First-principles data

r2SCAN meta-GGA run on low-density amorphous InGaZnO4 (5.24 g/cm³), O atom (bonded to 2 In and 1 Zn; 3.57 Å from the defect) at an O vacancy (charge +2; the missing O was bonded to 1 In, 1 Ga and 1 Zn; nearest metals In at 2.3 Å, Zn at 2.4 Å, Ga at 2.8 Å, In at 3.1 Å and Ga at 3.4 Å) (remark: such values missed their lab check; a learned potential made the glass; the sign means little, as η is near 1) finished: ¹⁷O C_Q = 4.73 MHz, asymmetry η_Q of the quadrupole coupling tensor = 0.92
LAK on r²SCAN geometries run on a-GaZnO (Ga:Zn = 5:1), O atom (bonded to 2 Ga and 1 Zn; 2.56 Å from the defect) at an O vacancy holding two H (charge 0; as two H on metals; the missing O was bonded to 2 Ga and 2 Zn; nearest metals Zn at 1.8 Å, Ga at 2.0 Å, Ga at 2.1 Å, Zn at 2.3 Å and Ga at 3.3 Å) (remark: such values missed their lab check; a learned potential made the glass) finished: ¹⁷O C_Q = 2.83 MHz
HSE06 on r²SCAN geometries run on a-InZnO (In:Zn = 1:5), O atom (bonded to 1 In and 2 Zn; to 1 In and 3 Zn without the defect; 3.49 Å from the defect) at an O vacancy (charge 0; the missing O was bonded to 1 In and 4 Zn; nearest metals Zn at 1.7 Å, Zn at 1.7 Å, In at 2.3 Å, Zn at 2.3 Å and Zn at 2.4 Å) (remark: such values missed their lab check; a learned potential made the glass; it may ionize in a larger cell; the sign means little, as η is near 1) finished: ¹⁷O C_Q = 3.97 MHz
r2SCAN meta-GGA run on amorphous multicomponent oxide with In, Ga and Zn cations in a mole ratio of 4:2:3, O atom (bonded to 3 In and 1 Ga; 3.06 Å from the defect) at interstitial H (charge -1; as a hydroxyl; nearest metals Ga at 2.4 Å, Zn at 2.5 Å, Ga at 2.8 Å, Ga at 2.9 Å and In at 3.0 Å) (remark: such values missed their lab check; a learned potential made the glass; it may ionize in a larger cell; metals trap two of the electrons, and in HSE06 such forms are almost never as stable as charge +1; includes a lasting rearrangement of the glass) finished: ¹⁷O C_Q = -2.25 MHz, asymmetry η_Q of the quadrupole coupling tensor = 0.72
HSE06 on r²SCAN geometries run on a-GaZnO (Ga:Zn = 2:1), O atom (bonded to 3 Ga; 3.03 Å from the defect) at an O vacancy (charge +2; the missing O was bonded to 2 Ga and 2 Zn; nearest metals Ga at 1.8 Å, Zn at 2.3 Å, Zn at 2.6 Å, Ga at 2.6 Å and Zn at 3.0 Å) (remark: such values missed their lab check; a learned potential made the glass; includes a lasting rearrangement of the glass) finished: ¹⁷O C_Q = 6.14 MHz
LAK on r²SCAN geometries run on amorphous multicomponent oxide with In, Ga and Zn cations in a mole ratio of 3:1:1, O atom (bonded to 4 In; 2.73 Å from the defect) at an O vacancy holding two H (charge 0; as two H on metals; the missing O was bonded to 3 In; nearest metals In at 2.0 Å, In at 2.2 Å, In at 2.5 Å, Zn at 2.6 Å and In at 3.6 Å) (remark: such values missed their lab check; a learned potential made the glass) finished: ¹⁷O C_Q = -2.04 MHz
r²SCAN with semicore states run on amorphous multicomponent oxide with In, Ga and Zn cations in a mole ratio of 3:1:2, O atom (bonded to 1 Ga and 2 Zn at 1.84 to 2.02 Å), defect-free, quenched sample 3 (remark: such values missed their lab check; a learned potential made the glass) finished: ¹⁷O C_Q = -4.44 MHz
HSE06 on r²SCAN geometries run on amorphous multicomponent oxide with In, Ga and Zn cations in a mole ratio of 1:2:1, O atom (bonded to 3 Ga at 1.84 to 1.93 Å) (the higher in coupling of 2 such), defect-free, quenched sample 3 (remark: such values missed their lab check; a learned potential made the glass) finished: ¹⁷O C_Q = 6.12 MHz